Computed values

r2SCAN+rVV10 run on thiophene adsorbed on fluorinated α-Al2O3(0001), with 15.3 bridging F per nm², molecularly adsorbed at 0.73 per nm² finished: closest-contact distance between adsorbate C and surface Al atoms not bonded to each other = 3.68 Å